Calculated properties

gaseous RuF6, name: ruthenium hexafluoride | binary-encounter-Bethe (BEB) theory on G0W0 levels//ωB97X-D3(BJ) (remark: not checked against measurements) | total electron ionization cross section at 200 eV: 10.6 Å² | total electron ionization cross section at 500 eV: 7.14 Å² | total electron ionization cross section at 1000 eV: 4.58 Å²